crystal  symmetry  case  functional  result
Ta$_2$VC$_2$Si  I4mm, no. 107  neutral vacancy on the Si sublattice ($\mathrm{v_{Si}}$), 30-atom cell  r²SCAN+SOC  density of states within about 0.4 eV of the Fermi energy 0.368 states/eV per atom
Ta$_2$NbWS$_8$  Pmm2, no. 25  -  r²SCAN+rVV10  density of states within about 0.4 eV of the Fermi energy 0.501 states/eV per atom
MgPtIn$_4$  I4/mcm, no. 140  Al incorporated on the Pt sublattice ($\mathrm{Al_{Pt}}$), 1 in 4  HSE06 hybrid DFT  density of states within about 0.4 eV of the Fermi energy 0.257 states/eV per atom
Zr$_3$Ni$_4$Bi$_2$Sb$_2$  I$\bar{4}$2m, no. 121  -  r2SCAN meta-GGA  formation energy -0.60 eV atom⁻¹